[PBEsol + Boltzmann transport with a constant mean free path] FeB-type HfSi [Pnma], r2SCAN structure, axes b < c < a (remark: the same calculation in r2SCAN missed its lab check): ordinary weak-field Hall coefficient at 295 K (negative if electron-like) (field along a) = -7.84 ×10⁻¹⁰ m³/C, ordinary weak-field Hall coefficient at 295 K (negative if electron-like) (field along b) = -20.1 ×10⁻¹⁰ m³/C, ordinary weak-field Hall coefficient at 295 K (negative if electron-like) (field along c) = -2.74 ×10⁻¹⁰ m³/C, ordinary weak-field Hall coefficient at 295 K (negative if electron-like) (averaged over directions) = -10.2 ×10⁻¹⁰ m³/C
[LAK + Boltzmann transport with a constant relaxation time] L21 Cu2ZrAl, DFT-r2SCAN optimised crystal structure (remark: the same calculation in r2SCAN missed its lab check on Hall coefficients for a constant mean free path): ordinary weak-field Hall coefficient at 295 K (negative if electron-like) = -2.17 ×10⁻¹⁰ m³/C
[r2SCAN with spin–orbit coupling + Boltzmann transport with a constant mean free path] gamma′-Pt3Al, DFT-r2SCAN optimised crystal structure (remark: the same calculation in r2SCAN missed its lab check; the lattice has imaginary phonons at 295 K in one or more functionals): ordinary weak-field Hall coefficient at 295 K (negative if electron-like) = 2.17 ×10⁻¹⁰ m³/C
[LAK + Boltzmann transport with a constant mean free path] Au2Al [#62], r2SCAN cell and atomic positions, with c > a > b (remark: the same calculation in r2SCAN missed its lab check): ordinary weak-field Hall coefficient at 295 K (negative if electron-like) (field along a) = 2.66 ×10⁻¹⁰ m³/C, ordinary weak-field Hall coefficient at 295 K (negative if electron-like) (field along b) = 0.821 ×10⁻¹⁰ m³/C, ordinary weak-field Hall coefficient at 295 K (negative if electron-like) (field along c) = 4.85 ×10⁻¹⁰ m³/C, ordinary weak-field Hall coefficient at 295 K (negative if electron-like) (averaged over directions) = 2.78 ×10⁻¹⁰ m³/C
[LAK + Boltzmann transport with a constant relaxation time] Rb5Cd2Tl11 [Amm2], r2SCAN structure, axes a < c < b (remark: the same calculation in r2SCAN missed its lab check on Hall coefficients for a constant mean free path; may not be converged; so anisotropic that a polycrystal's value can lie far from the mean): ordinary weak-field Hall coefficient at 295 K (negative if electron-like) (field along a) = 83.4 ×10⁻¹⁰ m³/C, ordinary weak-field Hall coefficient at 295 K (negative if electron-like) (field along b) = 34.6 ×10⁻¹⁰ m³/C, ordinary weak-field Hall coefficient at 295 K (negative if electron-like) (field along c) = 43.5 ×10⁻¹⁰ m³/C, ordinary weak-field Hall coefficient at 295 K (negative if electron-like) (averaged over directions) = 53.8 ×10⁻¹⁰ m³/C
[r2SCAN + Boltzmann transport with a constant relaxation time] LuNiGa [#62], r2SCAN cell and atomic positions, with c > a > b (remark: this method missed its lab check on Hall coefficients for a constant mean free path; so anisotropic that a polycrystal's value can lie far from the mean): ordinary weak-field Hall coefficient at 295 K (negative if electron-like) (field along a) = -0.215 ×10⁻¹⁰ m³/C, ordinary weak-field Hall coefficient at 295 K (negative if electron-like) (field along b) = -3.99 ×10⁻¹⁰ m³/C, ordinary weak-field Hall coefficient at 295 K (negative if electron-like) (field along c) = -0.337 ×10⁻¹⁰ m³/C, ordinary weak-field Hall coefficient at 295 K (negative if electron-like) (averaged over directions) = -1.51 ×10⁻¹⁰ m³/C
[r2SCAN with spin–orbit coupling + Boltzmann transport with a constant relaxation time] Hf5CuSb3 [#193], DFT-r2SCAN optimised crystal structure (remark: the same calculation in r2SCAN missed its lab check on Hall coefficients for a constant mean free path; so anisotropic that a polycrystal's value can lie far from the mean): ordinary weak-field Hall coefficient at 295 K (negative if electron-like) (field along a) = 5.07 ×10⁻¹⁰ m³/C, ordinary weak-field Hall coefficient at 295 K (negative if electron-like) (field along c) = -17.8 ×10⁻¹⁰ m³/C, ordinary weak-field Hall coefficient at 295 K (negative if electron-like) (averaged over directions) = -2.57 ×10⁻¹⁰ m³/C
[LAK + Boltzmann transport with a constant mean free path] Y2Ni2In [#65], at the r2SCAN equilibrium geometry, lattice constants ordered c < a < b (remark: the same calculation in r2SCAN missed its lab check; a component's sign depends on the scattering that is assumed; so anisotropic that a polycrystal's value can lie far from the mean): ordinary weak-field Hall coefficient at 295 K (negative if electron-like) (field along a) = -3.27 ×10⁻¹⁰ m³/C, ordinary weak-field Hall coefficient at 295 K (negative if electron-like) (field along b) = -0.114 ×10⁻¹⁰ m³/C, ordinary weak-field Hall coefficient at 295 K (negative if electron-like) (field along c) = 0.691 ×10⁻¹⁰ m³/C, ordinary weak-field Hall coefficient at 295 K (negative if electron-like) (averaged over directions) = -0.898 ×10⁻¹⁰ m³/C